Calculated properties

Q: What does r2SCAN+U give for WO₃ (tungsten trioxide) (space group I4̄2d)?
A: The formation energy from the elements is -2.17 eV per atom.
Measurements on WO3 (monoclinic, P21/c) find a formation enthalpy of -842.7 kJ/mol, or -2.184 eV/atom (298 K).

Q: What does G₀W₀@r2SCAN give for MgGe (space group Cmcm)?
A: The G0W0 electron lifetime at 2 eV is 5.8 fs, the electron λ_inel (2 eV, G₀W₀) is 5.1 nm, the electron λ_inel (5 eV, G₀W₀) is 1.8 nm, the hot-hole lifetime at 2 eV (G0W0) is 5.9 fs and the inelastic mean free path (IMFP) of 2 eV holes from G₀W₀ is 4.3 nm.

Task: estimate the r2SCAN+rVV10 result for ordered W₀.₅Mo₀.₅Se₂ (space group P6̄m2).
Answer: magnetization M 0.00 Bohr magnetons per atom

Task: estimate the r2SCAN+rVV10 result for GaSi₂AsTe₆ (space group R3).
Answer: K0 29 GPa